CHGNet 0.3.0 (machine-learned potential) run on orthorhombic CN2Zr3 (space group No. 71), uniaxially strained by +2% along [001], zero transverse strain finished: E_strained − E_unstrained = 4.711 meV per atom, axial stress under uniaxial loading (tensile positive) = 5.756 GPa
PBEsol+D3(BJ) run on orthorhombic ordered Sn0.5Si0.5O2 (space group No. 51) finished: computed smallest direct gap = 2.343 eV